DFT results

* (100)-oriented Ni2InSb surface (Pmn21), 5.8 Å thick film: PBEsol electron work function 4.60 eV
* (010)-oriented TiMoSi2 surface (P-6m2), 4.4 Å thick film: LDA electron work function 3.94 eV
* In2SbI, Se dopant on an I site (SeI) in a sheet, Se doping level: 11.1%: PBEsol (remark: doubtful) electron work function 4.67 eV
* TiMoS4 (Pm), ultrathin sheet, 2-layer stack: PBEsol electron work function 6.18 eV
* WC-type NbN (P-6m2), (11-20) surface, 10.2 Å film: rev-vdW-DF2 electron work function 4.29 eV; vs experimental value: NbN (phase not stated): work function = 3.92 eV
* Mo2N (R-3m), (10-11) surface, 12.3 Å film: rVV10 electron work function 4.30 eV; vs experimental value: Mo2N (phase not stated): work function = 5.33 eV
* HfTiN (Cmmm), (010) surface, 7.5 Å film: rev-vdW-DF2 electron work function 3.68 eV
* (11-20)-oriented TiNbRu4Al2 surface (R-3m), 6.4 Å thick film: PBEsol electron work function 4.66 eV
* (11-20)-oriented WSiC2 surface (P63mc), 7.7 Å thick film: PBE electron work function 4.63 eV
* (110)-oriented strontium hexaboride surface (Pm-3m), 11.8 Å thick film: PBEsol electron work function 4.94 eV; vs experimental value: SrB6 (Pm-3m): work function = 2.67 eV (thermionic emission)
* (001)-oriented Ti2MoSi6 surface (C222), 6.5 Å thick film: PBEsol electron work function 3.71 eV
* lithium iron arsenide, (100)-cut slab, ca. 8 Å thick, outermost lithium exchanged for sodium: LDA electron work function 3.26 eV
* PdTa2S2Se4 (Cm), sheet, 2 layers: PBE+D3(BJ) (remark: doubtful) electron work function 5.34 eV
* (110)-oriented NiCuAl2 surface (P4/mmm), 8.2 Å thick film: LDA electron work function 4.85 eV
* MoReS4 (C2/m), ultrathin sheet, 1L nanosheet: LDA electron work function 4.66 eV
* Ni2MnIn (Fm-3m), (110) surface, 8.4 Å film: PBEsol electron work function 4.59 eV